LDA gives Ta3NbIr5 [Imm2] (remark: doubtful: it includes the strain energy of another functional's geometry) a formation enthalpy of -0.55 eV/atom.
LDA predicts that Mo incorporated on the Sc sublattice (Mo_Sc) (14-fold site) in scandium germanide Sc₅Ge₃ [Fmmm] (1 in 20) (remark: doubtful: it includes the strain energy of another functional's geometry) has a substitution energy E_sub of 0.76 eV.
r2SCAN predicts that As incorporated on the O sublattice (As_O) (site 2 of 4) in cesium lithium titanium oxide Cs₂Li₂TiO₄ [P1̄] (1 in 16) has a total spin moment m_s of the cell of 1 μ_B and a largest on-site spin moment of 0.448 μ_B.
r2SCAN predicts that a neutral Sr vacancy in SrYAgSe3 [P21/m] (24-atom cell) has an average outward relaxation of the first-neighbor shell around the defect of 0.000 Å and a displacement d_max of the most displaced host atom of 0.284 Å.